Q: What does SCAN give for LaYMn2Ru2P4 [C222] (remark: doubtful: it includes the strain energy of another functional's geometry)?
A: The E$_{f}$ is -0.95 eV per atom.

Q: What does hybrid DFT (HSE06) give for RhPtAl2 [P4/mmm]?
A: The min. optical phonon freq. at Γ (imag. as negative) is 98.49 cm⁻¹.

Task: estimate the hybrid DFT (HSE06) result for BeCd$_{2}$ZnTe$_{4}$ (beryllium cadmium zinc telluride) [R3m, No. 160] ((0001)-plane biaxial strain: +3%, cell clamped out of plane).
Answer: calculated minimum direct energy gap 1.759 eV, total energy per atom referenced to zero strain 15.82 meV atom⁻¹ and mean in-plane stress (negative in compression) 2.611 GPa

Q: What does DFT (r2SCAN) give for the Y-Ir-In compound YIr$_{4}$In [F$\bar{4}$3m, No. 216]?
A: The E$_{f}$ is -0.44 eV per atom.

Task: estimate the mBJ result for BeCdZn$_{2}$Se$_{4}$ (beryllium cadmium zinc selenide) [Cm, No. 8].
Answer: electron effective mass 0.21 m0

Q: What does DFT (r2SCAN) give for TiNb2CN2 [P-3m1]?
A: The cell volume per atom is 10.5 Å³/atom.

Q: What does DFT-PBEsol give for CdMg$_{3}$SeTe$_{3}$ [P3m1, No. 156] (remark: without LO-TO splitting)?
A: The ω$_{max}$(Γ) is 297 cm⁻¹.

Q: What does DFT-PBEsol give for K2Li2SeTe [P4mm] (+1.2% uniaxial strain along [110])?
A: The total energy per atom referenced to zero strain is 0.423 meV atom⁻¹ and the σ (uniaxial, tension positive) is 0.467 GPa.

Task: estimate the DFT (r2SCAN) result for GeSi3 [Cmcm] (-2.25% biaxial strain in the (001) plane).
Answer: unit cell dimension a 7.591 Å, length of lattice vector b 10.72 Å, lattice constant c 3.930 Å, density 3.257 g/cc, average nearest-neighbor distance 2.326 Å and distance from silicon to the closest atom in its first coordination shell 2.313 Å

Task: estimate the hybrid DFT (HSE06) result for KIrTe$_{2}$ (potassium iridium telluride) [P$\bar{3}$m1, No. 164].
Answer: calculated minimum direct energy gap 1.887 eV

Q: What does r2SCAN+SOC give for BeHg3Te2S2 [Cmm2] (remark: doubtful: the cell and its end members may not have kept one structure)?
A: The E$_{mix}$ (ref. BeHg$_{3}$Te$_{4}$ and BeHg$_{3}$S$_{4}$, both P$\bar{4}$3m) is 31.67 meV atom⁻¹.

Task: estimate the RPA@r2SCAN result for Ca2AlAsO6 [Fm-3m].
Answer: E$_{f}$ -2.78 eV per atom

Q: What does DFT-PBEsol give for BaPH [R3m, No. 160]?
A: The C$_{13}$ is 23.75 GPa, the C$_{33}$ is 46.76 GPa, the C$_{44}$ is 26.49 GPa, the ν$_{H}$ is 0.269, the longitudinal wave velocity of the polycrystalline aggregate is 3.938 km s⁻¹ and the transverse elastic wave velocity in the polycrystal is 2.213 km s⁻¹.

Q: What does DFT-PBEsol give for LaY4Si2O12 [C2/m]?
A: The E$_{f}$ is -3.28 eV per atom.

Task: estimate the vdW-DF3-opt1 result for AlB$_{3}$N$_{4}$ [P$\bar{4}$m2, No. 115] (under uniaxial strain of -1.5% in the [110] direction).
Answer: calculated band gap 3.10 eV

Q: What does mBEEF give for Cd$_{2}$Sn$_{2}$ZnSe$_{5}$ (cadmium tin zinc selenide) [R3m, No. 160]?
A: The electron effective mass is 0.63 m0.